First-principles data

At the optB88-vdW level, Nb3RuTa2 in No. 65 (remark: doubtful: it includes the strain energy of another functional's geometry) shows a ΔEf of -0.2 eV per atom.
At the HISS level, a (100) slab of Cd2S4SeZn3 in No. 44 (d_slab = 7.9 Å) (remark: doubtful: it includes the strain energy of another functional's geometry) shows a γ_surf of 0.4 J m⁻².